With r2SCAN+rVV10, we obtain for AsCrF6 in R-3 an average electron effective mass of 1.09 m₀. Calculations on ordered Sn₀.₁Ge₀.₃Si₀.₆ in I-4m2 with LDA (VWN) (remark: doubtful: the gap is so narrow that the bands may be inverted) yield an average electron effective mass of 0.27 m₀. Calculations on Be2Cd2HgSe5 in R3m with DFT-r2SCAN yield an average electron effective mass of 0.11 m₀. Calculations on ordered Mg₀.₂₅Hg₀.₅Zn₀.₂₅Te in P3m1 with v2-sregTM yield an average electron effective mass of 0.05 m₀.